DFT results

O diffusing along the Σ11 (113)[1-10] STGB of fcc Ag by r2SCAN meta-GGA (remark: this method missed its lab check) => segregation energy from its most stable site in bulk Ag (negative if bound) -0.48 eV